Computed values

At the HSE06, with r2SCAN's spin-orbit correction level, SnSiSe3 (C2/m) shows a calculated band gap energy Eg of the photodiode material of 1.43 eV.
According to HSE06, without spin-orbit coupling, ordered Mg0.5Zn0.5S (P-4m2) has a calculated band gap energy Eg of the photodiode material of 3.76 eV.
At the HSE06, without spin-orbit coupling level, NdOCl (P4/nmm) (remark: 4f levels left out) shows a calculated band gap energy Eg of the photodiode material of 6.06 eV.
At the HSE06, without spin-orbit coupling level, CaB2C2 (I4/mcm) shows a calculated band gap energy Eg of the photodiode material of 0.98 eV.
According to HSE06, with r2SCAN's spin-orbit correction and a shift set by hand, In2CdGeN4 (I-42m) (wavelength: 850, thickness: 600, diameter: 5, bias: 1.2, gap: HSE06, bands: hse06, shift: 0.15) (remark: with an input set by hand) has a calculated band gap energy Eg of the photodiode material of 1.31 eV.
According to HSE06, with r2SCAN's spin-orbit correction, Al5La3O12 garnet has a calculated band gap energy Eg of the photodiode material of 5.23 eV.